* C [Fd-3m], Pd_C center, charge -1, spin 3/2, about Td symmetry, nucleus: C with 4 C at 1.52 to 1.55 Å, 3.93 Å from the atom with the most spin, mean of 12 alike: HSE06 isotropic ¹³C hyperfine coupling a 12.6 MHz, axial ¹³C hyperfine coupling b (A∥ = a + 2b) 1.19 MHz, net spin on the atom (in its Voronoi cell) 0.029 electrons, net s spin on the atom (in its PAW sphere) 0.005 electrons, net p spin on the atom (in its PAW sphere) 0.016 electrons
* 4H-SiC, F_C-Ga_Si associate, 4H polytype, charge +1, spin 1/2, on the hexagonal site of Si and the quasi-cubic site of C, about C1 symmetry, nucleus: C with 4 Si at 1.85 to 1.89 Å, 1.85 Å from the atom with the most spin: HSE06 (remark: this charge is never the stable one) isotropic ¹³C hyperfine coupling a 4.91 MHz, axial ¹³C hyperfine coupling b (A∥ = a + 2b) 3.57 MHz, net spin on the atom (in its Voronoi cell) 0.036 electrons, net s spin on the atom (in its PAW sphere) 0.001 electrons, net p spin on the atom (in its PAW sphere) 0.011 electrons